tetragonal Be12V (I4/mmm) (-1% biaxial strain in the (001) plane) was studied in DFT-PBEsol, where its magnetic moment equals 0.02 μB/atom. rhombohedral InGa2Al2N5 (R3m) (-2.4% biaxial strain in the (11-20) plane, other dimensions held) was studied in DFT (r2SCAN), where its hole mass (harmonic mean over directions) equals 0.727 m_e, its energy relative to the unstrained cell equals 21.05 meV/atom and its mean in-plane stress, positive in tension equals -12.19 GPa. hexagonal Nb5P6 (P63/mcm) was studied in RPBE, where its density of states within about 0.4 eV of the Fermi level equals 0.479 states/eV per atom. Within DFT-PBE, HfTi (Cmmm) is found to have a density of 9.426 g/cm³, a mean distance to the nearest neighbour of 2.947 Å, a lattice constant a of 3.115 Å, a lattice constant b of 5.116 Å, a lattice constant c of 5.004 Å and a mean distance from the Ti site to its 10 nearest neighbours of 3.000 Å. hexagonal SrNi2Ag3 (P6/mmm) (+0.5% biaxial strain in the (0001) plane) was studied in DFT-PBEsol, where its lattice constant a equals 5.479 Å, its lattice constant c equals 4.164 Å, its density equals 8.107 g/cm³, its mean distance to the nearest neighbour equals 2.706 Å, its shortest distance from Sr to its first shell of neighbours equals 3.164 Å and its longest distance from Sr to its first shell of neighbours equals 3.441 Å. Within DFT (r2SCAN), orthorhombic MnNbO4 (Cmmm) (remark: not the ground state; doubtful: it includes the strain energy of another functional's geometry) is found to have a formation energy of -2.59 eV/atom. Within MACE-MPA-0 (machine-learned potential), cubic MoCo (Pm-3m) (remark: not the ground state) is found to have an elastic constant C11 of 131.8 GPa, an elastic constant C12 of 272.3 GPa and an elastic constant C44 of 80.71 GPa. cubic SrCaZr2O6 (Fm-3m) was studied in rSCAN (remark: doubtful: it includes the strain energy of another functional's geometry), where its formation energy equals -3.53 eV/atom.